homogeneous gas reaction in which IrCl3 oxidatively adds CH3CH2I to afford Ir(C2H5)Cl3I / ωB97X-D3(BJ) (remark: the path may end in a higher isomer of the product) / Hirshfeld charge at the Ir center of the product: 0.28 e